Computed values

According to optB88-vdW//rev-vdW-DF2, the SiHI2 adsorbate on the NiSi(111) slab with mixed Ni–Si termination and a pre-existing Cl adlayer of 6.9 atoms/nm² (simulation cell of 1.16 nm² in the surface plane) (remark: the same calculation in rev-vdW-DF2 missed its lab check on clean surfaces; an adsorbed state may be short-lived) has an E_ads − E_ads(clean surface), positive if weaker of 1.24 eV.
According to rev-vdW-DF2, a 4-layer stack of GaS in AbbA BccB CaaC BccB stacking (sites lettered from the bottom, anions in capitals) (remark: not checked against measurements) has a distance between neighboring atomic planes at the interface of layers 1 and 2 from the bottom of 3.115 Å, a distance between neighboring atomic planes at the interface of layers 2 and 3 from the bottom of 3.107 Å and a distance between neighboring atomic planes at the interface of layers 3 and 4 from the bottom of 3.115 Å.
At the r²SCAN+rVV10 level, an O atom (in C11H19O2; bonded to C, and to 2 Mo of the surface; one of 2 alike) of reacted 2,2,6,6-tetramethyl-3,5-heptanedione (enol) (split into C11H19O2 (on Mo) and H (on O)) on (110) surface of molybdenum with a 2×1 superstructure of oxygen in threefold hollows at half-monolayer coverage (coverage 0.55 × 10¹⁴ cm⁻²) (remark: other products may be lower) shows an oxygen–carbon bond length of 1.30 Å, a min. O-Mo bond length (to surface) of 2.19 Å, a longest adsorbate–surface O–Mo bond of 2.27 Å and a height h above the top non-H atom of the adsorbate-free slab of 0.6 Å.
According to transition-state theory with Eckart tunneling on ωB97M-V//ωB97X-D3(BJ), the abstraction Ta(CH3)3Cl2(g) + CH3(g) → Ta(CH3)3Cl(g) + CH3Cl(g) (remark: not checked against measurements; strong spin-orbit coupling is left out) has a log₁₀ reaction probability per collision (100 °C, high-pressure limit) of -15.5, a log₁₀ reaction probability per collision (200 °C, high-pressure limit) of -12.9, a log₁₀ reaction probability per collision (300 °C, high-pressure limit) of -11.2 and a log₁₀ reaction probability per collision (400 °C, high-pressure limit) of -10.0.
According to optB88-vdW//rev-vdW-DF2, Al(C2H5)3* ⟶ Al(C2H5)2* + C2H5* on Al/Rh-terminated RhAl(110) with an F areal density of 9.9 atoms per nm² (simulation cell of 1.01 nm² in the surface plane) (remark: the same calculation in rev-vdW-DF2 missed its lab check on clean surfaces' barriers; the layer has a lower arrangement that the search missed; the surface itself rearranges; counts from the reactant's rearranged layer; the top may be too high, as its layer is in a higher form than the reactant's; the search may have missed a lower arrangement of the layer; may include a further rebuilding of the surface; any barrier to entering the layer is left out) has a TS energy vs. gas-phase reactant of -2.36 eV.
At the HSE level, a calcium–vacancy defect pair (Ca(Zr)–V(O)) in monoclinic O2Zr (most stable geometry for each charge state) (remark: the supercell may bias an open shell's anisotropy; its two charges lie on unlike sites or axes; not checked against measurements) shows a (0/-1) charge transition level above the VBM at -1.5% hydrostatic volume change of 4.265 eV, a (0/-1) charge transition level above the VBM at +1.5% hydrostatic volume change of 4.256 eV, a (0/-1) charge transition level above the VBM at -2% biaxial strain in the (001) plane of 4.320 eV, a (0/-1) charge transition level above the VBM at +2% biaxial strain in the (001) plane of 4.247 eV, a Fermi level above E_V at which the stable charge state changes between 0 and -1, at -1% strain under uniaxial stress along [100] of 4.292 eV and a Fermi level above E_V at which the stable charge state changes between 0 and -1, at +1% strain under uniaxial stress along [100] of 4.217 eV.
According to r²SCAN+rVV10, the reaction I(g) → I(surface) on I-covered InP(110) at a coverage of 10.9 I atoms/nm², starting from the clean surface (lateral cell area of 1.47 nm²) (remark: this method missed its lab check on metals; a rebuilt layer, which a real surface needn't reach) has an average ΔE of reaction over the coverage range from zero to the present coverage of -2.10 eV.
At the RPBE//rev-vdW-DF2 level, the reaction cyclo[CCHCHCHCH]* → CHCHCHCHC* on Si-terminated hexagonal MoSi2(10-11) shows an activation energy (E_a) relative to the adsorbed reactant state of 1.33 eV.
At the r²SCAN+rVV10 level, a W-site Mn next to a Se-site O in an unsupported 2H-WSe2 monolayer (remark: not checked against measurements) shows a pair binding energy for neutral pair from neutral constituents (energy cost of separating the pair) of 0.03 eV.
At the r²SCAN level, vacancy-assisted zinc migration in MoP (P-6m2, hexagonal) (P-site species + V_P pair, chemical-potential range cut off by elemental precipitation or spontaneous vacancies, stability against other compounds not imposed) (remark: this method missed its lab check; diffusion in real samples may be far faster) shows a Mo-rich activation energy for diffusion via equilibrium vacancies of 3.75 eV and a P-rich activation energy for diffusion via equilibrium vacancies of 5.17 eV.
At the r²SCAN+rVV10 level, a shorted capacitor of polar (Pca21) HfO2 (001) between Mo(110) electrodes (8 cation planes thick, bcc Mo strained to fit the film, abrupt single-domain model, polarization counted from cubic fluorite, polarized from bottom to top, with one O moved from the film's outermost layer into the electrode at the top interface, one per 79 Å², neutral cell, planes counted from the interface that the polarization points away from) (remark: not checked against measurements) shows a defect-induced band shift in cation layer 1 with respect to the Fermi level of -0.04 eV, a defect-induced band shift in cation layer 2 with respect to the Fermi level of -0.09 eV, a defect-induced band shift in cation layer 3 with respect to the Fermi level of -0.14 eV, a defect-induced band shift in cation layer 4 with respect to the Fermi level of -0.18 eV, a defect-induced band shift in cation layer 5 with respect to the Fermi level of -0.24 eV and a defect-induced band shift in cation layer 6 with respect to the Fermi level of -0.29 eV.
According to r²SCAN, SnS-type Janus monolayer Si2SeTe having Si–Se atoms on the top face and Si–Te atoms on the bottom face (in a form with the cell's two metals shifted opposite ways, on the polar form's lattice) (remark: not checked against measurements; the gap closes away from the polar form, so it's sensitive to the k-mesh) has an energy relative to the polar phase of 325.29 meV per 4-atom cell.
At the PBEsol ΔSCF on r²SCAN+rVV10 geometries level, an F atom (bonded to Al of the surface) of reacted CF2 (split into CF (on Al and O) and F (on Al)) on amorphous Al2O3 with 7.2 F atoms/nm² (coverage 0.90 × 10¹⁴ cm⁻²) (remark: its lab check passed, but had no case like this; one small patch, and a learned potential made the glass; the surface is metastable, as it has a lower form; other products may be lower) shows a F 1s core-level binding energy (CLBE, from the surface's pre-adsorption vacuum level, aligned to one measured peak) of 691.49 eV.
According to CCSD(T)//ωB97X-D3(BJ), the gas-phase dissociative ionization e⁻ + SnMe2(iPr) → SnMe2 + iPr⁺ + 2 e⁻ (remark: not checked against measurements) has a thermochemical reaction threshold ΔE(0 K) of 8.80 eV.
According to rev-vdW-DF2, Hf(NH2)Br2* → Hf(NH2)Br* + Br* on Hf/N-terminated HfN(100) (remark: this method missed its lab check) has an activation energy (E_a) relative to the adsorbed reactant state of 0.19 eV.
According to LAK ΔSCF on r²SCAN geometries, a Zn atom (neighbours O at 1.87, 1.95, 2.17 and 2.27 Å; nearest metal Ga at 3.14 Å; 3.82 Å from the defect) at an O vacancy (charge +2; the missing O was bonded to 3 In and 1 Ga; nearest metals In at 2.0 Å, In at 2.2 Å, Ga at 2.4 Å, In at 2.8 Å and Zn at 3.6 Å) in a-InGaZnO4 at a low density of 4.75 g/cm³ (remark: not checked against measurements; a learned potential made the glass; includes a lasting rearrangement of the glass; without the cell's charged background, about 0.2 eV higher per unit of positive charge) has a Zn 2p BE shift vs. mean Zn BE of the defect-free film of 0.17 eV.
According to r²SCAN on HSE06 geometries, a tungsten–hydrogen defect pair (W(Hf)–H(i)) in monoclinic HfO2 (charge -1, spin 1, about C1 symmetry, nucleus: O with 2 Hf at 2.02 to 2.10 Å, 1 W at 2.04 Å and 1 H at 2.13 Å, 2.04 Å from the atom with the most spin) (remark: in a test radical the isotropic part was over 25% off the all-electron value) has an isotropic ¹⁷O hyperfine constant A_iso of -1.40 MHz and an anisotropic ¹⁷O hyperfine coupling constant b (A∥ = a + 2b) of -2.33 MHz.
At the HSE06 on r²SCAN geometries level, an O atom (bonded to 2 Ga and 1 Zn; 2.95 Å from the defect) at an O vacancy (charge 0; the missing O was bonded to 1 In, 1 Ga and 2 Zn; nearest metals Ga at 1.6 Å, Zn at 1.7 Å, In at 2.1 Å, Zn at 2.6 Å and Ga at 3.3 Å) in a-In–Ga–Zn–O with cation ratio In:Ga:Zn = 1:1:4 (remark: such values missed their lab check; a learned potential made the glass) shows an electric quadrupole coupling constant C_Q of the O-17 nucleus of 3.81 MHz.
According to ωB97M-V//ωB97X-D3(BJ), the gas-phase ligand exchange Rh(Me-amd)(CO)2 + AlCl3 → RhCl(CO)2 + Al(Me-amd)Cl2 (Me-amd: N,N'-dimethylacetamidinate) (remark: not checked against measurements) has an enthalpy of reaction at 298 K of -24.1 kJ mol⁻¹, a Gibbs free energy of reaction at 100 °C and 1 bar of -30.3 kJ mol⁻¹, a Gibbs free energy of reaction at 200 °C and 1 bar of -31.7 kJ mol⁻¹, a Gibbs free energy of reaction at 300 °C and 1 bar of -33.0 kJ mol⁻¹ and a Gibbs free energy of reaction at 400 °C and 1 bar of -34.2 kJ mol⁻¹.
According to r²SCAN ΔSCF on r²SCAN+rVV10 geometries, an N atom (in C9H17N2Zr; bonded to 2 C and Zr; one of 2 alike) of the adsorbed product of the step Si-H* + ZrCp(NMe2)3 → Si-Zr(C5H5)(NMe2)2* + HNMe2 on Si(100)-(2×1) with the dangling bond of every dimer atom saturated by one H (coverage 0.85 × 10¹⁴ cm⁻²) (remark: not checked against measurements; the product may have lower forms) has a core-electron binding-energy shift, N 1s, relative to N bonded to 2 C and Zr in ZrCp(NMe2)3 gas, averaged over 3 such sites of -0.05 eV, an initial-state part of the N 1s shift (relative to N bonded to 2 C and Zr in gaseous ZrCp(NMe2)3, a mean over 3 such atoms) of 1.27 eV and a final-state (screening) part of the N 1s shift (relative to N bonded to 2 C and Zr in gaseous ZrCp(NMe2)3, a mean over 3 such atoms) of -1.32 eV.
At the PBEsol on rescaled r²SCAN geometries level, interstitial F in Ta4N3 (I4/mmm) (most stable site, F taken from F2 gas) (remark: not checked against measurements) shows a solution energy E_sol excluding zero-point energy of 0.04 eV and an impurity solution energy after r2SCAN zero-point correction of 0.07 eV.
According to r²SCAN, an O atom (bonded to 1 Ga and 2 Zn at 1.86 to 1.95 Å) in amorphous Ga-Zn oxide (Ga:Zn = 1:2) (defect-free, quenched sample 4) (remark: such values missed their lab check; a learned potential made the glass) has an electric quadrupole coupling constant C_Q of the O-17 nucleus of 4.33 MHz and a quadrupolar asymmetry of 0.41.
At the optB88-vdW//rev-vdW-DF2 level, Cu(acac)2 adsorbed on Al-terminated θ-CuAl2(001) precovered with 1.6 acac per nm² (1.83 nm² cell, acac: acetylacetonate) (remark: the same calculation in rev-vdW-DF2 missed its lab check on clean surfaces; the surface itself rearranges; the layer rearranges into a higher form than its reference, and a lower one may exist; an adsorbed state may be short-lived; it may split as it lands; the clean surface was searched harder than the layer) shows an E_ads − E_ads(clean surface), positive if weaker of 0.43 eV.
According to rev-vdW-DF2, the reaction Co(CO)4* → Co(CO)3* + CO* on Co/Si-terminated CoSi(100) precovered with 2.6 N(CH3)2 per nm² (1.17 nm² cell) (remark: this method missed its lab check on clean surfaces' barriers; the barrier may be too high, as the path starts above the reactants' lowest state; the saddle is mainly another motion than the bond's breaking) has a TS energy vs. gas-phase reactant of -2.29 eV.
According to LAK on r²SCAN geometries, a Zn atom (bonded to 5 O; 2.83 Å from the defect) at interstitial H (charge -1; as a hydroxyl; nearest metals In at 2.6 Å, In at 2.6 Å, Zn at 2.8 Å, In at 2.9 Å and Zn at 3.1 Å) in a-In–Ga–Zn–O with cation ratio In:Ga:Zn = 2:1:2 (remark: such values missed their lab check; a learned potential made the glass; it may ionize in a larger cell; metals trap two of the electrons, and in HSE06 such forms are almost never as stable as charge +1) has a QCC C_Q for Zn-67 of 13.9 MHz.
At the ωB97M-V/C-PCM//B3LYP-D4 level, the reaction of H3O⁺(aq) with the HfO2 model cluster Hf(OH)3-OHf(OH)3 that hydrolyzes the Hf–O bond (reactants plus 4 explicit H2O, etchant conc. 1 M, hydrolysis route) (remark: this method missed its lab check; the change with temperature is unreliable; the metal has fewer neighbors than in many solids, so may react far more easily than its film; the metal may hold too few waters; ωB97M-V's barriers on metals are below measured ones; forms with a further bridge, which can be much lower, were left out) shows a common logarithm of the transition-state theory (TST) rate per bond per second in 1 molar etchant at 80 °C of 2.7 and a common logarithm of the transition-state theory (TST) rate per bond per second in 1 molar etchant at 160 °C of 4.5.
According to HSE06-D3(BJ)//r²SCAN+rVV10, the ligand transfer F* + Al(CH3)3 → CH3* + AlF(CH3)2, which hands CH3 to a top Y atom (originally bonded to 3 O and 3 F) on fluorinated (111) facet of bixbyite Y2O3 carrying 3.1 F per square nanometre (lateral cell area of 1.94 nm²) (remark: r2SCAN+rVV10 missed its lab check on barriers; a higher saddle may lie on the way; a lower path may exist; the barrier may be largely the molecule's release from another site; the saddle may be that of another motion) has an apparent activation barrier relative to the separated reactants of 0.21 eV and an E_a,rev (from the adsorbed products) of 2.34 eV.
At the r²SCAN+rVV10 level, the reaction O-Ge(OEt)3* + H2O → O-Ge(OH)(OEt)2* + EtOH (co-reactant's ligand exchange; following O-H* + Ge(OEt)4 → O-Ge(OEt)3* + EtOH; the grafted Ge is bonded to one O of the surface) on α-cristobalite SiO2(101) with a single-silanol density of 4.9 nm⁻² (periodic cell with a 1.63 nm² cross section) shows a zero-point energy correction to the activation barrier from the adsorbed state of -0.11 eV, a zero-point energy correction to the transition-state energy relative to the separated reactants of 0.02 eV, a ΔZPE of adsorption prior to reaction of 0.12 eV and a zero-point contribution to the reaction energy, with reactants and products each at infinite separation of 0.06 eV.
At the RPBE ΔSCF on r²SCAN+rVV10 geometries level, a Co atom (in C6H5CoO; bonded to 6 C, and to 2 Pd of the surface) of the adsorbed product of the step CoCp(CO)2 → Co(C5H5)(CO)* + CO* on bare Pd(111) (coverage 0.95 per nm²) (remark: not checked against measurements; may be in another magnetic state; the product may have lower forms; less sure for a transition metal in a compound) shows a core-level Co 2p3/2 binding-energy shift (relative to Co bonded to 7 C in gaseous CoCp(CO)2, after adding the adsorbate-free surface's work function) of -2.73 eV.
At the GGA-PBEsol level, the band of the antisymmetric N-H stretch of NH2 bonded to Hf (one mode per cell) at the reacting site before the step N-Hf(NH2)(NMe2)2* + NH3 → N-Hf(NH2)2(NMe2)* + HNMe2 (earlier: Hf(NMe2)4 binds at N-H and loses NMe2 as HNMe2, then NH3 replaces the grafted group's NMe2 with NH2, releasing HNMe2) on (0001)-oriented β-Si3N4 with 6.0 NH2 and 6.0 NH surface species per nm² (lateral cell size 1.5 nm²) (remark: such values missed their lab check in r2SCAN+rVV10) shows a harmonic frequency ω of 3479 cm⁻¹.
According to HSE06 on r²SCAN geometries, a single interstitial Al atom in a-GeSe2 (charge +3, Fermi level at the gap centre, ⟨lowest-energy site⟩ averaged over the simulation cells) (remark: not checked against measurements; a learned potential made the glass; the guest binds to a flaw of the glass in some cells) has a solution energy relative to an isolated Al atom of -3.01 eV.
According to r²SCAN+rVV10, the reaction Zn* + F* + Hdmae(g) → Zn(dmae)* + HF(g) (dmae = 2-dimethylaminoethoxide) at a top Zn atom (originally bonded to 5 F) on ZnF2(110) (lateral cell area of 1.65 nm²) (remark: not checked against measurements) has a ΔE of ligand uptake of -1.21 eV.